Calculated properties

r2SCAN+rVV10 gives the (001) surface of C2H5KN3O3PS2 (P-1) (ending in H over HS) an E_surf of 0.22 J/m^2.

r2SCAN+rVV10 predicts that the CsUZrTe5 (010) surface (Pmma) (terminated by half a plane of Cs, with 2 Te beneath) has an E_surf of 0.25 J/m^2.

DFT-r2SCAN gives the Mg2Au3Al (130) surface (Cmmm) (terminated by half a plane of Mg2Al, with Au beneath) an E_surf of 1.18 J/m^2.

DFT-r2SCAN predicts that the CaPd2As2 (001) surface (I4/mmm) (terminated by half a plane of Ca, with As beneath) has an E_surf of 0.91 J/m^2.

DFT-r2SCAN gives the (110) surface of HgCd2O3 (Imm2) (ending in half a plane of Hg over O) an E_surf of 0.94 J/m^2.

DFT-r2SCAN gives the B2 ZrRu (100) surface (Pm-3m) (terminated by half a plane of Ru, with Zr beneath) an E_surf of 2.42 J/m^2.

DFT-r2SCAN predicts that the ZnAlON (110) surface (Pmc2_1) (ZnAlON-terminated, with ZnAlON beneath) has an E_surf of 1.81 J/m^2.

DFT-r2SCAN gives the (10-10) surface of NaSm3SiS7 (P63) (ending in S over S and Sm) an E_surf of 0.70 J/m^2.